Simulation summary

Within r2SCAN, a Ni substitutional on Co in CoFe5 [No. 123] (1 in 4) is found to have a near-Fermi-level density of states (DOS, window half-width ≈ 0.4 eV) of 0.506 states/eV per atom, a spin polarization near E_F of -40.16 %, a net spin magnetic moment per cell of 58.46 Bohr magnetons and a maximum site-projected spin moment of 2.804 Bohr magnetons.
CdHg2S3 [Cmc21] was studied in SCAN0, where its theoretical band gap equals 1.7 eV.
Ga2Al2ZnPd3Sr2 [No. 24] was studied in LDA (remark: doubtful: it includes the strain energy of another functional's geometry), where its heat of formation equals -0.6 eV per atom.
Within PET-OMAD-S (machine-learned potential), Ti3Hf2Ge4 [No. 14] is found to have a cell volume per atom of 16 Å³ per atom.